Simulation summary

Formula	Space group	Case	Functional	Strain energy at 1% tensile strain [meV atom⁻¹]	Strain energy at 2.5% tensile strain [meV atom⁻¹]	Strain energy at 5% tensile strain [meV atom⁻¹]	Strain energy at 7.5% tensile strain [meV atom⁻¹]	Strain energy at 10% tensile strain [meV atom⁻¹]	Strain energy at 12.5% tensile strain [meV atom⁻¹]
tungsten (W)	Im-3m, #229	ordered P-for-W substitution (1 per 16 W sites), charge-neutral W15P cell with Pm-3m symmetry, uniaxial tensile loading along [100], all other stress components relaxed to zero	DFT (r2SCAN)	1.7	10.3	38.2	79.4	130.0	185.9